{"formula": "*SiFI₃ → *SiI₃ + *F on Mo₃Si(110) (Si-terminated)", "xc": "rev-vdW-DF2", "remark": "this method missed its lab check", "activation barrier from the adsorbed reactant [eV]": 1.62, "energy of the transition state relative to the gas-phase reactant [eV]": -0.74}
{"formula": "clean (110) facet of W", "case": "reaction MoO2Cl2 → MoO2Cl* + Cl* at a full inhibitor layer of 3-hexyne (bound by hexyne → C6H9* + ½ H2; 3.4 per nm²), less one molecule per cell,, 1.48 nm² cell", "xc": "rev-vdW-DF2//r2SCAN+rVV10", "remark": "not checked against measurements", "reaction energy (from the separated reactants to the adsorbed products) [eV]": -4.53}
{"formula": "monolayer of MoS2", "case": "one impact of a neutral 25 eV Ar atom, incident along the normal, on a line that passes 0.98 Å from S at the top and 1.12 Å from Mo 1.6 Å below the top, slab at 0 K, depths below the host's highest atom, negative above it", "xc": "r2SCAN molecular dynamics", "remark": "one trajectory, not a mean", "distance from the projectile to its nearest atom (at 72 fs) [Å]": 2.50, "distance from the projectile to its nearest atom (at 92.3 fs) [Å]": 2.62, "distance from the projectile to its nearest atom (at 109.3 fs) [Å]": 2.78, "distance from the projectile to its nearest atom (at 140 fs) [Å]": 3.62, "distance from the projectile to its nearest atom (at 155.1 fs) [Å]": 4.24}
{"formula": "otherwise H-terminated 4H-SiC(0001̄) with bilayer steps", "case": "reaction SiH3* + H* → SiH2* + H2(g) (elimination from an adsorbed fragment; the group's H leaves with the other site's H, and its Si atom bonds to that site) at an atom of a step's edge and a top atom bonded to it (Si-SiH3 and C-H), 2.62 nm² cell", "xc": "HSE06-D3(BJ)//r2SCAN+rVV10", "remark": "not checked against measurements", "activation barrier [eV]": 3.83, "reverse barrier (from the adsorbed products) [eV]": 1.73}
{"formula": "bare C54-TiSi2(001)", "case": "reaction aniline → NHPh* + H* (by N-H scission, with further changes of bonds), 1.57 nm² cell", "xc": "r2SCAN+rVV10", "remark": "other bonds change too; the slab has a lower form", "N-H distance at the transition state (a bond that the reaction breaks) [Å]": 1.41, "lower bound on the transition state's imaginary frequency [cm-1]": 1068, "zero-point correction to the transition-state energy (relative to the separated reactants) [eV]": -0.16}
{"formula": "Cd-doped, O-deficient tetragonal HfO₂ (P42/nmc) with Cd on 6.25% of cation sites and compensating vacancies on 3.12% of O sites", "case": "stress-free, one quasi-random Hf30Cd2O62 cell", "xc": "LDA", "remark": "not checked against measurements; the tetragonal cell is distorted, and is tetragonal only on average", "shortest edge of the pseudocubic cell [Å]": 5.041, "middle edge of the pseudocubic cell [Å]": 5.042, "longest edge of the pseudocubic cell [Å]": 5.079}
{"formula": "C diffusing outward at the Mo(110) surface", "case": "1.8 C atoms/nm², from its most stable site up to 2.15 Å deep to that on the surface", "xc": "BEEF-vdW on rescaled rev-vdW-DF2 geometries", "overall barrier (without zero-point energy) [eV]": 1.00}
{"formula": "an isolated pair of neutral As and Nb atoms", "case": "lowest electronic state found, positive if the Nb end is positive", "xc": "scalar-relativistic r2SCAN", "dipole moment (0.7 Å apart) [D]": 3.26, "dipole moment (0.8 Å apart) [D]": 3.33, "dipole moment (0.9 Å apart) [D]": 3.10, "dipole moment (1 Å apart) [D]": 2.71, "dipole moment (1.1 Å apart) [D]": 0.11, "dipole moment (1.2 Å apart) [D]": 0.87}
{"formula": "clean (111) facet of Cu", "case": "reaction Ru(EtCp)(NC4H4) → Ru(NC4H4)* + EtCp* (Ru(EtCp)(NC4H4) = (ethylcyclopentadienyl)(pyrrolyl)ruthenium), 0.88 nm² cell, gas at 10 Pa", "xc": "transition-state theory on rev-vdW-DF2//r2SCAN+rVV10", "remark": "this method missed its lab check on sticking probabilities; a lower, reacted state exists; crowded by its periodic images; the product can fall back, so it assumes a further step that takes 1 s; the saddle may be that of another motion; with estimated vibrations", "log10 of the net rate per site in s⁻¹, ignoring competing reactions (150 °C)": -16.0, "log10 of the net rate per site in s⁻¹, ignoring competing reactions (250 °C)": -13.3, "log10 of the net rate per site in s⁻¹, ignoring competing reactions (350 °C)": -13.1, "log10 of the net rate per site in s⁻¹, ignoring competing reactions (450 °C)": -13.1}
{"formula": "tetragonal ZrO₂ in P42/nmc with Y at 6.25% and Ga at 6.25% of the cation sites and O vacancies at 3.12% of the O sites for charge neutrality", "case": "stress-free, one quasi-random Zr28Y2Ga2O62 cell", "xc": "HSE06 on r2SCAN+rVV10 geometries", "remark": "the same calculation in r2SCAN+rVV10 missed its lab check", "energy relative to the polar Pca21 phase [meV per formula unit]": -22.5}
{"formula": "vacuum-separated HfO₂ (101) slab containing 8 cation planes and constructed from the non-centrosymmetric orthorhombic structure (space group Pca2_1)", "case": "polar axis c, with 1 × (O replaced by N on the positive face and O replaced by F on the negative face) per 36 Å² cell", "xc": "r2SCAN+rVV10", "remark": "not checked against measurements", "change from the bulk in the spacing between cation layers 7 and 8 (counted from the polarization's positive face) [%]": -9.5}
{"formula": "electron-impact cracking of TaHF gas to TaH⁺ + F + 2e⁻", "xc": "PBE0-D3(BJ)//ωB97X-D3(BJ)", "remark": "not checked against measurements; a ground state's spin is unsure", "thermochemical threshold energy at 0 K [eV]": 13.57}
{"formula": "amorphous In-Ga-Zn oxide (In:Ga:Zn = 3:1:2)", "case": "O atom (bonded to 1 In and 2 Zn at 1.92 to 2.05 Å), defect-free, quenched sample 1", "xc": "LAK on r2SCAN geometries", "remark": "such values missed their lab check; a learned potential made the glass", "quadrupole coupling C_Q of ¹⁷O [MHz]": 4.18}
{"formula": "amorphous indium gallium oxide with an atomic In:Ga ratio of 1:5", "case": "Ga atom (bonded to 4 O; to 6 O without the defect; 2.00 Å from the defect) at an O vacancy (charge +2; the missing O was bonded to 2 In and 2 Ga; nearest metals Ga at 2.0 Å, In at 2.4 Å, In at 3.0 Å, Ga at 3.1 Å and In at 3.3 Å)", "xc": "r2SCAN", "remark": "such values missed their lab check; a learned potential made the glass; includes a lasting rearrangement of the glass", "quadrupole coupling C_Q of ⁷¹Ga [MHz]": -38.5, "field-gradient asymmetry η": 0.16}
{"formula": "uncovered (111) face of aluminum", "case": "N atom (in C2H6N; bonded to 2 C, and to 2 Al of the surface) of the adsorbed product of the step SiMe3* → SiMe2* + Me* (earlier: SiMe3(NMe2) dissociates at its bond to NMe2), coverage 0.91 per nm²", "xc": "PBEsol ΔSCF on r2SCAN+rVV10 geometries", "remark": "its lab check passed, but had no case like this; the product may have lower forms", "core-level N 1s binding energy (from the Fermi level, calibrated to one measured line) [eV]": 399.01}
{"formula": "vacuum-separated Hf₀.₅Zr₀.₅O₂ (101) slab containing 8 cation planes and constructed from the non-centrosymmetric orthorhombic structure (space group Pca2_1)", "case": "polar axis c, Hf and Zr in alternate planes, with 2 × (F⁻ added on the positive face and O replaced by F on the negative face) per 37 Å² cell", "xc": "LDA on r2SCAN+rVV10 geometries", "remark": "not checked against measurements; includes the effect of the field from its faces' net charge; it may have no barrier to the lower form; only metastable", "excess energy per surface area (mean of both faces, relative to the crystal and free HF and H2O at 0 K) [J/m²]": 0.834, "energy relative to the bulk monoclinic (P21/c) phase and free HF and H2O at 0 K [meV per cation]": 282.9, "energy change from the bare film (per pair of charges put on the faces, taking up HF and giving off H2O, negative if favorable) [eV]": -2.806}
{"formula": "gaseous VO(OH)", "case": "name: hydroxooxovanadium", "xc": "r2SCAN-D4//ωB97X-D3(BJ)", "remark": "not checked against measurements", "vertical ionization energy [eV]": 8.38, "vertical electron affinity [eV]": 1.30, "adiabatic electron affinity [eV]": 1.50, "anion vertical detachment energy [eV]": 1.46}
{"formula": "a-InGaZnO₄ (cooling rate 270 K/ps)", "case": "O atom (bonded to 3 In and 1 Ga; 3.16 Å from the defect) at an O vacancy (charge +2; the missing O was bonded to 1 In, 1 Ga and 1 Zn; nearest metals Zn at 1.7 Å, In at 2.1 Å, Ga at 2.9 Å, Zn at 3.2 Å and Zn at 3.5 Å)", "xc": "HSE06 on r2SCAN geometries", "remark": "such values missed their lab check; a learned potential made the glass; includes a lasting rearrangement of the glass", "quadrupole coupling C_Q of ¹⁷O [MHz]": 2.61}
{"formula": "the 180° domain wall on (10-10) in wurtzite AlN", "case": "the zigzag inversion boundary IDB*, at -2% biaxial strain across the polar axis", "xc": "r2SCAN", "remark": "not checked against measurements", "wall energy [mJ/m²]": 267.1, "barrier for the whole wall to move one step [mJ/m²]": 658.4, "change in polarization across the wall [μC/cm²]": 288.5}
{"formula": "gas-phase reaction PdCp(allyl) + H2O → PdCp(OH) + propene", "xc": "ωB97M-V//PBE0-D3(BJ)", "remark": "not checked against measurements; unsure, as CCSD(T) disagrees; a ground state's spin is unsure", "reaction enthalpy at 298 K [kJ/mol]": 155.1, "Gibbs energy of reaction at 298 K and 1 bar [kJ/mol]": 138, "Gibbs energy of reaction at 500 K and 1 bar [kJ/mol]": 126, "Gibbs energy of reaction at 700 K and 1 bar [kJ/mol]": 115}
{"formula": "amorphous gallium zinc oxide with an atomic Ga:Zn ratio of 1:1", "case": "O atom (neighbours Ga at 1.87 Å (which has 4 O), Ga at 1.89 Å (4 O), Zn at 1.90 Å (4 O); 2.84 Å from the defect) at an O vacancy holding one H (charge +1; as H on metal; the missing O was bonded to 3 Ga; nearest metals Ga at 1.7 Å, Ga at 2.0 Å, Ga at 2.7 Å, Zn at 3.2 Å and Zn at 3.2 Å)", "xc": "HSE06 on r2SCAN geometries", "remark": "such values missed their lab check; a learned potential made the glass", "quadrupole coupling C_Q of ¹⁷O [MHz]": 5.92, "field-gradient asymmetry η": 0.24}
{"formula": "wet-etch step in which H₃PO₄ in water breaks the Si-O bond of the SiO₂ cluster model Si(OH)₂F-OSiH₃", "case": "3 further explicit waters, etchant at 1 mol/L, an alternative to the lowest path found, associative path", "xc": "r2SCAN-D4/SMD//B3LYP-D4", "remark": "this method missed its lab check", "Gibbs energy barrier at 25 °C (largest rise from the reactants or any minimum reached first) [kJ/mol]": 61.6}
{"formula": "amorphous In-Ga-Zn-O (In:Ga:Zn = 5:1:6)", "case": "Zn atom (neighbours O at 1.99, 1.99, 2.00 and 2.05 Å; H at 1.96 Å; nearest metal Ga at 2.77 Å; 1.96 Å from the defect) at an O vacancy holding two H (charge +1; as two H on metals; the missing O was bonded to 4 Zn; nearest metals Zn at 1.8 Å, Zn at 1.9 Å, Zn at 1.9 Å, Zn at 2.1 Å and Ga at 3.5 Å)", "xc": "LAK on r2SCAN geometries", "remark": "a learned potential made the glass; the structure isn't a minimum in HSE06; this form is never the stable one in HSE06", "net s spin on the atom (in its PAW sphere) [electrons]": -0.002, "net p spin on the atom (in its PAW sphere) [electrons]": 0.001, "net d spin on the atom (in its PAW sphere) [electrons]": 0.024}
{"formula": "the gas-phase ion-pair formation e⁻ + CCl3O → COCl2⁺ + Cl⁻ + e⁻", "case": "parent molecule: trichloromethoxy radical", "xc": "PBE0-D3(BJ)//ωB97X-D3(BJ)", "remark": "not checked against measurements", "thermochemical threshold energy at 0 K [eV]": 7.22}